Q: What does r2SCAN+rVV10 give for a (100)-oriented BaAu2SbAs surface [P21/m] (outermost layer Au, subsurface BaAuAs)?
A: The tensile surface stress τ averaged over in-plane directions is 1.2 N/m.

Q: What does DFT (r2SCAN) give for a (010)-oriented Ba2Pd5Ge4 surface [Cmce] (outermost layer Pd, subsurface Ba)?
A: The tensile surface stress τ averaged over in-plane directions is 0.6 N/m.

Q: What does DFT (r2SCAN) give for the (110) surface of PdAuZn2 [P4/mmm] (ending in PdAuZn2 over PdAuZn2)?
A: The tensile surface stress τ averaged over in-plane directions is 2.8 N/m.

Task: estimate the r2SCAN+U result for the (001) surface of CrVO4-type VPO4 [Cmcm] (ending in half a plane of V over O).
Answer: tensile surface stress τ averaged over in-plane directions -0.8 N/m

Q: What does DFT (r2SCAN) give for a (101)-oriented In4GeS3 surface [I4/mmm] (outermost layer half a plane of InS, subsurface InS and InGe)?
A: The tensile surface stress τ averaged over in-plane directions is 0.6 N/m.

Task: estimate the r2SCAN+rVV10 result for the (110) surface of lead diselenide (PbSe2) [C2/m] (outermost layer Se, subsurface Pb).
Answer: tensile surface stress τ averaged over in-plane directions 0.3 N/m

Q: What does DFT (r2SCAN) give for a (10-11)-oriented CaAu3Al7 surface [R-3c] (outermost layer half a plane of AuAl, subsurface Al)?
A: The tensile surface stress τ averaged over in-plane directions is -0.2 N/m.

Q: What does r2SCAN+rVV10 give for a (11-1)-oriented GaS2 surface [P-1] (outermost layer S, subsurface Ga)?
A: The tensile surface stress τ averaged over in-plane directions is 0.4 N/m.

Q: What does DFT (r2SCAN) give for a (20-23)-oriented SmZnTl surface [P63/mmc] (outermost layer half a plane of Sm, subsurface Zn)?
A: The tensile surface stress τ averaged over in-plane directions is 0.7 N/m.

Q: What does DFT (r2SCAN) give for the (10-11) surface of LaMg2Ni9 [R-3m] (ending in half a plane of La over Ni)?
A: The tensile surface stress τ averaged over in-plane directions is 1.8 N/m.

Q: What does r2SCAN+rVV10 give for a (201)-oriented SrGe2F6 surface [C2/m] (outermost layer F, subsurface GeF2)?
A: The tensile surface stress τ averaged over in-plane directions is 0.7 N/m.

Task: estimate the r2SCAN+rVV10 result for the (10-1) surface of C8H12Li2N2O13 [P21/m] (ending in LiO2 over H6O2).
Answer: tensile surface stress τ averaged over in-plane directions 0.2 N/m

Task: estimate the r2SCAN+rVV10 result for a (101)-oriented CuHg2GaSe4 surface [I-42m] (outermost layer half a plane of Cu, subsurface Se).
Answer: tensile surface stress τ averaged over in-plane directions 0.0 N/m

Q: What does DFT (r2SCAN) give for a (210)-oriented tetragonal perovskite TiSnO3 surface (outermost layer half a plane of SnO, subsurface TiO2)?
A: The tensile surface stress τ averaged over in-plane directions is 0.6 N/m.

Q: What does DFT (r2SCAN) give for a (110)-oriented full-Heusler Ru2VGa surface (outermost layer Ru2VGa, subsurface Ru2VGa)?
A: The tensile surface stress τ averaged over in-plane directions is 3.3 N/m.

Q: What does DFT (r2SCAN) give for a (01-1)-oriented La4Cu6MnS10 surface [P-1] (outermost layer Cu, subsurface S)?
A: The tensile surface stress τ averaged over in-plane directions is 0.5 N/m.

Task: estimate the DFT (r2SCAN) result for a (100)-oriented C15 ZrMo2 surface (outermost layer half a plane of Mo, subsurface Zr).
Answer: tensile surface stress τ averaged over in-plane directions 3.2 N/m

Q: What does DFT (r2SCAN) give for a (110)-oriented Y3Pd20P6 surface [Fm-3m] (outermost layer Pd, subsurface Pd2P2, 4 Pd and Y3Pd6P2)?
A: The tensile surface stress τ averaged over in-plane directions is 1.7 N/m.

Q: What does DFT (r2SCAN) give for a (110)-oriented kesterite Ag2ZnGeS4 surface (outermost layer half a plane of AgZn, subsurface S)?
A: The tensile surface stress τ averaged over in-plane directions is 0.0 N/m.

Task: estimate the r2SCAN+rVV10 result for a (10-11)-oriented BaCaAg2As2 surface [P-3m1] (outermost layer half a plane of Ca, subsurface Ag).
Answer: tensile surface stress τ averaged over in-plane directions 0.3 N/m

Q: What does DFT (r2SCAN) give for a (112)-oriented LaRhIn2 surface [Cmcm] (outermost layer In, subsurface Rh)?
A: The tensile surface stress τ averaged over in-plane directions is 1.5 N/m.

Q: What does DFT (r2SCAN) give for a (110)-oriented rock-salt scandium monosulphide surface [Fm-3m] (outermost layer half a plane of ScS, subsurface ScS)?
A: The tensile surface stress τ averaged over in-plane directions is 1.3 N/m.

Task: estimate the DFT (r2SCAN) result for a (011)-oriented beta-bismuth orthoniobate surface (outermost layer O, subsurface O, O and Nb).
Answer: tensile surface stress τ averaged over in-plane directions -0.4 N/m

Task: estimate the DFT (r2SCAN) result for a (001)-oriented CuAl surface [C2/m] (outermost layer Al, subsurface Cu).
Answer: tensile surface stress τ averaged over in-plane directions 3.1 N/m

Q: What does DFT (r2SCAN) give for a (10-11)-oriented CaCu5-type SrPt5 surface (outermost layer half a plane of Pt, subsurface Pt and SrPt2)?
A: The tensile surface stress τ averaged over in-plane directions is 1.3 N/m.

Q: What does DFT (r2SCAN) give for the (010) surface of Sc3Se2S [Immm] (ending in Sc3Se2S over Sc3Se2S)?
A: The tensile surface stress τ averaged over in-plane directions is 2.9 N/m.

Q: What does DFT (r2SCAN) give for the (130) surface of BaY4S6 [Cmcm] (ending in Ba (out of BaS) over S (out of BaS) and 2 S)?
A: The tensile surface stress τ averaged over in-plane directions is 1.2 N/m.

Task: estimate the r2SCAN+U result for a (11-1)-oriented Ca3Co2O6 surface [C2/c] (outermost layer 2 Ca, subsurface 2 O).
Answer: tensile surface stress τ averaged over in-plane directions 1.1 N/m

Task: estimate the DFT (r2SCAN) result for a (110)-oriented pre-perovskite lead(II) titanate surface (outermost layer Pb, subsurface O).
Answer: tensile surface stress τ averaged over in-plane directions 0.1 N/m

Q: What does DFT (r2SCAN) give for a (010)-oriented Y2CoB10 surface [Pbam] (outermost layer B, subsurface B and Y)?
A: The tensile surface stress τ averaged over in-plane directions is 1.5 N/m.

Q: What does r2SCAN+rVV10 give for a (11-1)-oriented NiS6F2 surface [C2/m] (outermost layer 2 S, subsurface F)?
A: The tensile surface stress τ averaged over in-plane directions is 0.1 N/m.

Q: What does DFT (r2SCAN) give for a (101)-oriented CaMg4Ag surface [Pmma] (outermost layer half a plane of Mg, subsurface Ca)?
A: The tensile surface stress τ averaged over in-plane directions is 0.3 N/m.